{"compound": "amorphous form of InGaZnO4", "system": "Ga atom (bonded to 4 O; to 5 O without the defect; 2.41 Å from the defect) at interstitial H (charge -1; as a hydroxyl; nearest metals Zn at 2.4 Å, Ga at 2.4 Å, Zn at 2.5 Å, In at 2.7 Å and In at 2.8 Å)", "method": "LAK on r2SCAN geometries", "remark": "such values missed their lab check; a learned potential made the glass; metals trap two of the electrons, and in HSE06 such forms are almost never as stable as charge +1", "NQCC C_Q for Ga-71 [MHz]": -13.3}